Relaxed structures from a DFT study of SiMe3(NMe2) adsorbed on bare Ag(111)

They can include metastable forms and reference structures, such as a clean host or a free molecule. Learned potentials proposed many of the starting structures, and made any amorphous part.

A slab (Ag64C5H15NSi), relaxed in r2SCAN+rVV10 with the first 32 atoms held:
86
Lattice="11.5303 0 0 -5.7651 9.9855 0 0 0 28" pbc="T T F"
Ag 0 1.664 5
Ag 2.883 1.664 5
Ag 5.765 1.664 5
Ag 8.648 1.664 5
Ag -1.441 4.161 5
Ag 1.441 4.161 5
Ag 4.324 4.161 5
Ag 7.206 4.161 5
Ag -2.883 6.657 5
Ag 0 6.657 5
Ag 2.883 6.657 5
Ag 5.765 6.657 5
Ag -4.324 9.153 5
Ag -1.441 9.153 5
Ag 1.441 9.153 5
Ag 4.324 9.153 5
Ag 1.441 0.832 7.354
Ag 4.324 0.832 7.354
Ag 7.206 0.832 7.354
Ag 10.089 0.832 7.354
Ag 0 3.329 7.354
Ag 2.883 3.329 7.354
Ag 5.765 3.329 7.354
Ag 8.648 3.329 7.354
Ag -1.441 5.825 7.354
Ag 1.441 5.825 7.354
Ag 4.324 5.825 7.354
Ag 7.206 5.825 7.354
Ag -2.883 8.321 7.354
Ag 0 8.321 7.354
Ag 2.883 8.321 7.354
Ag 5.765 8.321 7.354
Ag 2.855 0.015 9.68
Ag 5.743 0.018 9.68
Ag 8.625 0.014 9.684
Ag 11.503 0.015 9.684
Ag 1.414 2.509 9.68
Ag 4.298 2.511 9.688
Ag 7.182 2.511 9.69
Ag 10.066 2.51 9.683
Ag -0.026 5.027 9.719
Ag 2.86 5.007 9.68
Ag 5.74 5.008 9.689
Ag 8.62 5.006 9.682
Ag -1.452 7.495 9.715
Ag 1.398 7.495 9.717
Ag 4.299 7.507 9.681
Ag 7.182 7.506 9.683
Ag -0.028 1.679 12.029
Ag 2.853 1.681 12.034
Ag 5.737 1.688 12.031
Ag 8.62 1.68 12.034
Ag -1.482 4.166 12.009
Ag 1.425 4.163 12.001
Ag 4.299 4.175 12.033
Ag 7.174 4.176 12.038
Ag -2.926 6.663 12.008
Ag 2.871 6.672 12.002
Ag 5.736 6.674 12.032
Ag -4.358 9.175 12.019
Ag -1.473 9.189 11.999
Ag 1.421 9.181 12.012
Ag 4.297 9.171 12.033
Ag -0.037 6.684 12.187
H -2.686 8.044 14.296
H 0.147 9.515 14.432
H 0.249 4.365 14.464
H 2.131 5.788 14.472
H -1.35 4.956 14.924
N 0.165 6.433 14.874
H 1.985 7.509 14.853
C -0.282 5.059 15.129
C 1.611 6.516 15.108
H -2.977 6.609 15.286
C -2.543 7.612 15.294
C 0.001 9.321 15.502
Si -0.752 7.644 15.801
H 5.097 0.115 15.877
H -3.131 8.218 15.989
H 0.966 9.445 15.999
H -0.085 4.742 16.163
H 1.881 6.29 16.151
C -0.647 7.238 17.629
H -1.161 6.307 17.874
H 0.385 7.156 17.978
H -1.122 8.034 18.208

A slab (Ag64C5H15NSi), relaxed in r2SCAN+rVV10 with the first 32 atoms held:
86
Lattice="11.5303 0 0 -5.7651 9.9855 0 0 0 28" pbc="T T F"
Ag 0 1.664 5
Ag 2.883 1.664 5
Ag 5.765 1.664 5
Ag 8.648 1.664 5
Ag -1.441 4.161 5
Ag 1.441 4.161 5
Ag 4.324 4.161 5
Ag 7.206 4.161 5
Ag -2.883 6.657 5
Ag 0 6.657 5
Ag 2.883 6.657 5
Ag 5.765 6.657 5
Ag -4.324 9.153 5
Ag -1.441 9.153 5
Ag 1.441 9.153 5
Ag 4.324 9.153 5
Ag 1.441 0.832 7.354
Ag 4.324 0.832 7.354
Ag 7.206 0.832 7.354
Ag 10.089 0.832 7.354
Ag 0 3.329 7.354
Ag 2.883 3.329 7.354
Ag 5.765 3.329 7.354
Ag 8.648 3.329 7.354
Ag -1.441 5.825 7.354
Ag 1.441 5.825 7.354
Ag 4.324 5.825 7.354
Ag 7.206 5.825 7.354
Ag -2.883 8.321 7.354
Ag 0 8.321 7.354
Ag 2.883 8.321 7.354
Ag 5.765 8.321 7.354
Ag 2.859 0.017 9.68
Ag 5.745 0.013 9.682
Ag 8.625 0.012 9.684
Ag 11.504 0.012 9.681
Ag 1.417 2.51 9.688
Ag 4.299 2.512 9.69
Ag 7.185 2.511 9.683
Ag 10.065 2.509 9.68
Ag -0.019 5.007 9.68
Ag 2.859 5.009 9.688
Ag 5.738 5.007 9.683
Ag 8.623 5.026 9.715
Ag -1.482 7.494 9.719
Ag 1.419 7.505 9.683
Ag 4.302 7.506 9.684
Ag 7.198 7.494 9.72
Ag -0.026 1.679 12.034
Ag 2.856 1.685 12.034
Ag 5.74 1.68 12.029
Ag 8.625 1.673 12.02
Ag -1.453 4.164 12
Ag 1.423 4.174 12.03
Ag 4.294 4.177 12.037
Ag 7.166 4.173 12.004
Ag -0.008 6.672 12.012
Ag 2.858 6.675 12.037
Ag 5.725 6.668 12.015
Ag -4.354 9.187 12.005
Ag -1.461 9.186 12.001
Ag 1.42 9.169 12.032
Ag 4.297 9.169 12.03
Ag -2.899 6.661 12.192
H 8.247 3.701 14.298
H -0.448 5.149 14.453
H -4.532 8.287 14.485
H -2.265 8.941 14.493
H -0.971 7.786 14.841
H 6.515 6.653 14.947
N -2.926 6.976 14.881
C -4.29 7.446 15.147
C -1.986 8.08 15.114
H 6.888 4.337 15.237
C 7.952 4.088 15.282
C -0.701 5.135 15.52
Si -2.503 5.515 15.804
H -0.469 4.133 15.891
H 8.068 3.264 15.994
H -0.037 5.838 16.029
H -4.416 7.792 16.184
H -1.99 8.418 16.162
C -2.794 5.827 17.63
H 7.675 5.944 17.861
H -2.271 6.716 17.99
H -2.427 4.977 18.21

A slab (Ag64C5H15NSi), relaxed in rev-vdW-DF2 with the first 32 atoms held:
86
Lattice="11.6167 0 0 -5.8084 10.0604 0 0 0 28.21" pbc="T T F"
Ag 0 1.676 5.037
Ag 2.905 1.676 5.037
Ag 5.808 1.676 5.037
Ag 8.713 1.676 5.037
Ag -1.452 4.192 5.037
Ag 1.452 4.192 5.037
Ag 4.356 4.192 5.037
Ag 7.26 4.192 5.037
Ag -2.905 6.707 5.037
Ag 0 6.707 5.037
Ag 2.905 6.707 5.037
Ag 5.808 6.707 5.037
Ag -4.356 9.222 5.037
Ag -1.452 9.222 5.037
Ag 1.452 9.222 5.037
Ag 4.356 9.222 5.037
Ag 1.452 0.838 7.409
Ag 4.356 0.838 7.409
Ag 7.26 0.838 7.409
Ag 10.165 0.838 7.409
Ag 0 3.354 7.409
Ag 2.905 3.354 7.409
Ag 5.808 3.354 7.409
Ag 8.713 3.354 7.409
Ag -1.452 5.869 7.409
Ag 1.452 5.869 7.409
Ag 4.356 5.869 7.409
Ag 7.26 5.869 7.409
Ag -2.905 8.383 7.409
Ag 0 8.383 7.409
Ag 2.905 8.383 7.409
Ag 5.808 8.383 7.409
Ag 2.881 0.017 9.752
Ag 5.789 0.012 9.755
Ag 8.69 0.012 9.759
Ag 11.59 0.012 9.754
Ag 1.428 2.529 9.761
Ag 4.333 2.529 9.762
Ag 7.239 2.527 9.755
Ag 10.14 2.527 9.755
Ag -0.019 5.043 9.753
Ag 2.881 5.046 9.761
Ag 5.782 5.044 9.755
Ag 8.689 5.062 9.782
Ag -1.491 7.55 9.788
Ag 7.251 7.55 9.788
Ag 1.429 7.561 9.757
Ag 4.333 7.561 9.757
Ag -0.026 1.691 12.123
Ag 2.878 1.696 12.126
Ag 5.784 1.691 12.123
Ag 8.688 1.688 12.121
Ag -1.469 4.2 12.094
Ag 1.43 4.206 12.125
Ag 4.325 4.207 12.123
Ag 7.229 4.198 12.093
Ag -0.012 6.717 12.104
Ag 2.879 6.723 12.13
Ag 5.771 6.722 12.107
Ag 1.429 9.237 12.123
Ag 4.33 9.237 12.125
Ag -4.385 9.252 12.094
Ag -1.474 9.251 12.094
Ag -2.932 6.71 12.274
H -1.631 4.18 14.56
H 6.753 4.617 14.555
H -1.495 8.582 14.631
H -3.852 8.888 14.626
H -0.768 7.029 15.1
N -2.891 7.064 15.109
H 6.665 7.578 15.117
C -1.595 7.721 15.317
C -3.973 8.034 15.32
C -1.685 4.39 15.644
C 6.869 4.79 15.64
H -0.704 4.774 15.959
H 6.019 5.408 15.969
Si -3.09 5.557 16.048
H 6.782 3.811 16.138
H -1.845 3.425 16.151
H -3.976 8.448 16.35
H -1.477 8.109 16.351
C -3.042 5.95 17.891
H -2.084 6.401 18.192
H 7.768 6.636 18.188
H 8.45 5.024 18.475

A slab (Ag64C5H15NSi), relaxed in vdW-DF2 with the first 32 atoms held:
86
Lattice="12.2405 0 0 -6.1203 10.6006 0 0 0 29.7248" pbc="T T F"
Ag 0 1.767 5.308
Ag 3.061 1.767 5.308
Ag 6.12 1.767 5.308
Ag 9.181 1.767 5.308
Ag -1.53 4.417 5.308
Ag 1.53 4.417 5.308
Ag 4.59 4.417 5.308
Ag 7.65 4.417 5.308
Ag -3.061 7.067 5.308
Ag 0 7.067 5.308
Ag 3.061 7.067 5.308
Ag 6.12 7.067 5.308
Ag -4.59 9.717 5.308
Ag -1.53 9.717 5.308
Ag 1.53 9.717 5.308
Ag 4.59 9.717 5.308
Ag 1.53 0.883 7.807
Ag 4.59 0.883 7.807
Ag 7.65 0.883 7.807
Ag 10.71 0.883 7.807
Ag 0 3.534 7.807
Ag 3.061 3.534 7.807
Ag 6.12 3.534 7.807
Ag 9.181 3.534 7.807
Ag -1.53 6.184 7.807
Ag 1.53 6.184 7.807
Ag 4.59 6.184 7.807
Ag 7.65 6.184 7.807
Ag -3.061 8.834 7.807
Ag 0 8.834 7.807
Ag 3.061 8.834 7.807
Ag 6.12 8.834 7.807
Ag 3.051 0.009 10.281
Ag 6.115 0.003 10.284
Ag 9.171 0.003 10.291
Ag 12.227 0.004 10.283
Ag 1.52 2.656 10.291
Ag 4.58 2.656 10.292
Ag 7.643 2.652 10.284
Ag 10.7 2.652 10.283
Ag -3.07 5.321 10.306
Ag -0.005 5.306 10.282
Ag 3.05 5.308 10.291
Ag 6.107 5.305 10.283
Ag -4.588 7.948 10.312
Ag -1.552 7.948 10.314
Ag 1.522 7.958 10.286
Ag 4.579 7.959 10.286
Ag -0.008 1.77 12.805
Ag 3.052 1.775 12.805
Ag 6.114 1.77 12.801
Ag 9.176 1.767 12.803
Ag -1.528 4.411 12.764
Ag 1.528 4.421 12.803
Ag 4.578 4.421 12.803
Ag 7.636 4.412 12.762
Ag 0.005 7.071 12.783
Ag 3.053 7.072 12.811
Ag 6.1 7.07 12.781
Ag -4.603 9.736 12.768
Ag -1.534 9.734 12.769
Ag 1.526 9.721 12.805
Ag 4.582 9.721 12.805
Ag -3.068 7.059 12.921
H 7.625 4.702 15.447
H -1.375 4.849 15.46
H -4.361 9.072 15.536
H -1.963 9.157 15.543
N -3.106 7.46 16.108
H 7.014 7.63 16.07
H -1.002 7.779 16.085
C -4.35 8.251 16.261
C -1.921 8.337 16.269
C 7.676 4.877 16.527
C -1.465 4.992 16.542
H 6.734 5.343 16.832
H -0.566 5.51 16.886
H 7.731 3.899 17.015
H -1.468 3.999 17.004
Si -3.053 5.908 16.993
H -4.445 8.696 17.265
H -1.865 8.789 17.273
C -3.075 6.217 18.867
H 8.256 6.738 19.181
H -2.22 6.819 19.188
H -3.034 5.27 19.416
